## Li4Ir3F (space group P63/mmc)
r2SCAN+rVV10 results
bulk modulus K: 150 GPa